DFT results

[DFT (PBEsol)] Ta diffusion along the Σ13 (31-40)[0001] symmetric tilt grain boundary in hcp Ru (remark: the same calculation in r2SCAN missed its lab check; may depend on the cell's width): E_m of the Ta interstitial/interstitialcy along [0001] = 1.70 eV, E_m of the Ta interstitial/interstitialcy along [57̄20] = 2.06 eV